First-principles data

monoclinic In2Ga2P3Sb (Cm, monoclinic), +1.5% (010) biaxial strain | GFN1-xTB (tight binding) | elastic strain energy: 4.279 meV per atom | average in-plane stress (σxx + σyy)/2 (tensile > 0): 1.809 GPa
rhombohedral Be2Hg3SSe4 (R3m, rhombohedral) | DFT (PBEsol) | ΔEf: -0.31 eV/atom
rhombohedral Cd6ZnTe7 (R3m, rhombohedral) | MACE-MPA-0 (machine-learned potential) | ΔEf: -0.48 eV/atom
tetragonal ScSF (P4/nmm, tetragonal) | B3PW91 | computed direct gap Eg,dir: 2.075 eV
hexagonal SrZnSi (P-6m2, hexagonal), at the lattice parameters of LaZnSi | DFT (PBEsol) | elastic stiffness coefficient c13: 45.39 GPa | elastic stiffness coefficient c33: 85.27 GPa | elastic stiffness coefficient c44: 43.71 GPa | Poisson's ratio from the Hill-averaged bulk and shear moduli: 0.235 | longitudinal acoustic velocity (polycrystalline average): 5.305 km s⁻¹ | S-wave velocity of the polycrystalline material: 3.122 km s⁻¹
tetragonal Mn3Pd4In (I4/mmm, tetragonal), at 4 GPa | PBEsol+DMFT (remark: not the ground state) | maximum long-time d-shell magnetic moment in the paramagnetic phase: 3.916 μB | largest instantaneous d-shell moment m_inst: 4.005 μB
Hg2Ge2PAs3 (C2), -0.5% biaxial strain in the (001) plane | r2SCAN meta-GGA | elastic strain energy: 0.532 meV per atom | average in-plane stress (σxx + σyy)/2 (tensile > 0): -0.631 GPa
rhombohedral Ti3MoN4 (R-3m, rhombohedral), +1% (0001) biaxial strain | GFN1-xTB (tight binding) | elastic strain energy: 2.006 meV per atom | average in-plane stress (σxx + σyy)/2 (tensile > 0): 2.635 GPa